transition-state theory on rev-vdW-DF2//r2SCAN+rVV10 gives MoO2Cl2 adsorbed on a full inhibitor layer of aniline (bound by aniline → C6H6N* + ½ H2; 2.7 per nm²), less one molecule per cell, on bare W(110) (1.48 nm² cell, gas at 10 Pa) (remark: not checked against measurements; with estimated vibrations) a log10 of the equilibrium site occupancy (fraction of sites) by the intact molecule at 400 °C, neglecting reactions of 0.0. r2SCAN+rVV10 predicts that HfCl4 adsorbed on a full inhibitor layer of dichlorodimethylsilane (bound by SiMe2Cl2 → SiC2H5Cl2* + ½ H2; 2.5 per nm²) on bare Ru(0001) (1.57 nm² cell) (remark: a state may have taken a lower form of the layer; the inhibitors move aside, over an unknown barrier) has a minimum Hf(molecule)–Cl(inhibitor) distance of 2.65 Å, a height of the precursor Hf atom above the topmost heavy atom of the undisturbed layer of 1.2 Å and a net QTAIM (Bader) charge of the adsorbed species of -0.10 e. r2SCAN+rVV10 predicts that HfCl4 adsorbed on a full inhibitor layer of octylphosphonic acid (bound by OctPO3H2 + OH* → PC8H17O3* + H* + H2O; 5.0 per nm²) on amorphous HfO2 surface with an OH density of 6.7 nm⁻² (1.19 nm² cell) (remark: not checked against measurements; one patch of a glass that a learned potential made; the reference layer relaxed to a lower form) has a molecular adsorption energy, E(surface + molecule) − E(surface) − E(molecule) of -0.37 eV. transition-state theory on optB88-vdW//r2SCAN+rVV10 (no better than guessing on published processes) predicts that the initial uptake of tricarbonyl(trimethylenemethane)ruthenium with no inhibitor on bare CoSi2(111), ending in a Si-Co-Si trilayer versus amorphous SiO2 with 4.1 OH per nm² (precursor at 10 Pa) (remark: r2SCAN+rVV10 missed its lab check on sticking probabilities; first steps on ideal surfaces, not a film's selectivity; one patch of a glass that a learned potential made; the limits are for a further step that takes 1 s or no time; the reference surface relaxed to a lower form; the slab has a lower form; this approach missed its lab check on selectivity; uptake on CoSi2(111) may be too high) has a lower limit of lg(r_CoSi2(111)/r_SiO2) at 250 °C of 4.7, a lower limit of lg(r_CoSi2(111)/r_SiO2) at 350 °C of 3.7, an upper limit of log10 of the uptake rate on CoSi2(111) over that on SiO2 at 250 °C of 6.9 and an upper limit of log10 of the uptake rate on CoSi2(111) over that on SiO2 at 350 °C of 8.7.